| formula | space group | method | result |
|---|---|---|---|
| Cd1 Se5 Sn4 | I4/mmm, #139 | DFT (PBEsol) | lattice constant a 4.179 Å; lattice constant c 29.31 Å; density 6.370 g/cm³; mean distance to the nearest neighbour 2.858 Å |
| Zr2CoRh | Cmmm | DFT (r2SCAN) | density of states within about 0.2 eV of the Fermi level 0.844 states/eV per atom |